PBE predicts that the (100) surface plane of ordered InAs0.5Sb0.5 in Pmn2_1, no. 31 (film 9.1 angstroms in thickness) has an average nearest-neighbor distance ⟨dNN⟩ of 2.710 angstrom, a vertical distance between the film's topmost and bottommost nuclei of 7.622 angstrom and a shortest nearest-neighbor distance of 2.653 angstrom.

PBEsol predicts that a neutral O interstitial in AgCuGa2Se4 in I-4 (32-atom cell) has a maximum host-atom displacement Δr_max of 0.553 angstrom.

r2SCAN predicts that the (11-20) surface of Li2SnN2 in P-3m1 (6.5 Å film) has an ionisation energy of 4.53 eV.

PBEsol gives the (11-20) surface plane of ordered In0.25Al0.75N in P3m1, no. 156 (film 6.4 angstroms in thickness) an ionisation energy of 5.50 eV.

SevenNet-0+D3(BJ) (machine-learned potential) gives a neutral fluorine monovacancy in AlF3 in Pm-3m, no. 221 (32-atom simulation cell, F-rich chemical potentials) a defect formation enthalpy ΔHf of 6.23 eV.

PBEsol gives a sheet of 2H-WTe2 (N = 2 layers) a conduction band minimum below the vacuum level of 3.68 eV.

revPBE predicts that FeCo2Ni in R3m, no. 160 has a calculated energy band gap of 0.00 eV.

HSE06@PBE gives a sheet of AsSbI6 in R3, no. 146 (1 layer thick) a conduction band minimum below the vacuum level of 3.69 eV.